Computed values

* gaseous NH2OH, name: hydroxylamine: G0W0@ωB97X-D3(BJ)//ωB97X-D3(BJ) (remark: not checked against measurements) BE of occupied level 6 (levels counted from the highest, degeneracies grouped) 26.4 eV, BE of occupied level 7 (levels counted from the highest, degeneracies grouped) 33.2 eV
* gaseous AsF3, name: arsenic trifluoride: G0W0@ωB97X-D3(BJ)//ωB97X-D3(BJ) (remark: not checked against measurements) BE of occupied level 6 (levels counted from the highest, degeneracies grouped) 22.1 eV, BE of occupied level 7 (levels counted from the highest, degeneracies grouped) 37.2 eV, BE of occupied level 8 (levels counted from the highest, degeneracies grouped) 38.2 eV